Simulation summary

* BaTaS3 (P63/mmc), (10-10) facet, outermost layer BaS, subsurface 2 S: r²SCAN specific surface energy 0.29 J/m²
* Ca2Zn2Bi3 (C2/m), (10-1) surface, ending in Bi over Zn: r2SCAN+rVV10 specific surface energy 0.55 J/m²
* Ti3RuO8 (Immm), (101) surface, ending in half a plane of O over half a plane of RuO2, half a plane of O and Ti: r²SCAN specific surface energy 1.36 J/m²
* LaNi2Si (R-3m), (0001) facet, outermost layer half a plane of La, subsurface Ni: r²SCAN specific surface energy 1.36 J/m²
* Ba3Sn2 (P43212), (105) surface, ending in BaSn over Ba2Sn: r²SCAN specific surface energy 0.60 J/m²
* CdCl2-type nickel(IV) oxide, (0001) facet, outermost layer O, subsurface Ni: r2SCAN+U+rVV10 specific surface energy 0.20 J/m²
* CaSb2F8 (C2/m), (2 0 -1) facet, outermost layer F, subsurface F: r2SCAN+rVV10 specific surface energy 0.38 J/m²
* CaNiZnSi2 (I-4m2), (1 1 2) facet, outermost layer Si, subsurface CaNiZn: r²SCAN specific surface energy 1.22 J/m²
* ThAu2 (P6/mmm), (10-10) facet, outermost layer Au, subsurface Th: r²SCAN specific surface energy 1.55 J/m²
* beta-MgMoO4 (C2/m), (110) surface, ending in O over O and Mg: r²SCAN specific surface energy 0.32 J/m²
* La3Pt4 (R-3), (10-11) facet, outermost layer half a plane of Pt, subsurface Pt and La: r²SCAN specific surface energy 1.16 J/m²
* SrP15 (P-1), (1 -1 0) facet, outermost layer P, subsurface 2 P (out of 5 P), 2 P, P, 3 P (out of 5 P) and 3 P: r2SCAN+rVV10 specific surface energy 0.38 J/m²
* Sb6O7(SO4)2 (Ccc2), (0 1 0) facet, outermost layer O, subsurface Sb: r²SCAN specific surface energy 0.36 J/m²
* thulium monoantimonide (Fm-3m), (1 1 0) facet, outermost layer half a plane of TmSb, subsurface TmSb: r2SCAN+rVV10 specific surface energy 1.15 J/m²
* CePdAs (P63/mmc), (10-10) facet, outermost layer half a plane of Ce, subsurface PdAs: r²SCAN specific surface energy 1.44 J/m²
* SrAu2InAl (P4/nmm), (1 0 0) facet, outermost layer SrAu2InAl, subsurface SrAu2InAl: r²SCAN specific surface energy 0.85 J/m²
* HfFe2Si2 (Pbcm), (0 1 0) facet, outermost layer Fe, subsurface Si: r²SCAN specific surface energy 2.25 J/m²
* TiTaMoGa (P4mm), (1 0 0) facet, outermost layer half a plane of MoGa, subsurface TiTa: r²SCAN specific surface energy 2.61 J/m²
* Sc4Pd2AuZn (R-3m), (0001) facet, outermost layer half a plane of Au, subsurface Sc: r²SCAN specific surface energy 1.35 J/m²
* Co5Ni2 (C2/m), (1 0 0) facet, outermost layer half a plane of Co, subsurface Ni, Co and Co: r²SCAN specific surface energy 2.77 J/m²
* Ta2PdS6 (C2/m), (2 0 -1) facet, outermost layer S, subsurface 2 S: r2SCAN+rVV10 specific surface energy 0.19 J/m²
* Ti3O2 (R-3c), (0001) surface, ending in O over 3 Ti: r²SCAN specific surface energy 2.12 J/m²
* LiVS2 (P-3m1), (0001) surface, ending in half a plane of Li over S: r²SCAN specific surface energy 0.67 J/m²
* Y2WO6 (P2/c), (100) surface, ending in half a plane of YO2 over O: r²SCAN specific surface energy 1.30 J/m²